Calculated properties

Q: What does r²SCAN+rVV10 give for a surface Ti atom (bonded to 8 Si, and to N of the adsorbate; 0.1 Å above the adsorbate-free surface's top heavy atom; one of 2 alike) beside intact adsorbed Hf(NMe2)4 on clean (001) face of TiSi2 in the C54 structure (coverage 0.64 per nm²) (remark: the thin slab distorts; the surface is metastable, as it has a lower form)?
A: The shortest Ti–Si bond is 2.64 angstrom, the Ti-Si bond length (max) is 2.93 angstrom and the length of the Ti-N bond to the adsorbed species is 2.11 angstrom.